Be2Pt2K [I4/mmm, No. 139]
functional: r2SCAN meta-GGA
density: 7.55 g/cm³
energy above competing phases: 183 meV/atom
cohesive energy: 4.39 eV/atom
states at Fermi level: 0.21 per eV per atom

Ni2KF6 [Fm-3m, No. 225]
functional: r2SCAN meta-GGA
net moment: 0.33 μB per atom

RhFeO3 [R-3, No. 148]
functional: r²SCAN+rVV10
lead of parallel spins over the best other order: -153 meV per magnetic atom

CoI3O9 [R-3, No. 148]
functional: HSE06 hybrid DFT
calculated least direct gap: 2.72 eV
calculated band gap with spin-orbit coupling: 2.60 eV

BiTeBr [P3m1, No. 156]
functional: HSE06 hybrid DFT
calculated band gap: 1.71 eV
experimental value: optical gap 0.55 eV (E parallel to c)

YZr2B5H [R-3m]
functional: r2SCAN meta-GGA
energy of formation: -0.89 eV per atom

PtRbH [Cmcm, No. 63]
functional: r2SCAN meta-GGA
volume: 23.9 Å³ per atom

V4La3CaO12 [P-42m, No. 111]
functional: r2SCAN meta-GGA
largest atomic moment: 1.27 μB
magnetisation: 0.00 T
size of the spin polarisation at Fermi level: 0.0 %
lead of parallel spins over the best other order: -25 meV per magnetic atom

Cu2AgK3O6 [P-1, No. 2]
functional: r²SCAN+rVV10
shear modulus: 30 GPa
Young's modulus: 78 GPa

ZrThO4 [P4/mmm, No. 123]
functional: r2SCAN meta-GGA
energy of formation: -3.84 eV per atom

NH4SnI3 [R3m, No. 160]
functional: r2SCAN meta-GGA
net moment: 0.00 μB per atom

Cd4Au3 [I-43d, No. 220]
functional: r2SCAN meta-GGA
net moment: 0.00 μB per atom

Ag3NaO4 [C2/m, No. 12]
functional: r2SCAN meta-GGA
volume: 13.5 Å³ per atom

cubic ZrPbO3
functional: HSE06 with spin-orbit coupling
excess of the least direct gap over the band gap by HSE06 with spin-orbit coupling: 0.00 eV
narrowing of HSE06's band gap by spin-orbit coupling: 0.38 eV

SrPdIn2 [Cmcm]
functional: r2SCAN meta-GGA
shear modulus: 26 GPa
Young's modulus: 67 GPa

TiBa4Ge3O12 [P1, No. 1]
functional: HSE06 hybrid DFT
calculated least direct gap: 5.71 eV
density: 4.83 g/cm³
energy above competing phases: 36 meV/atom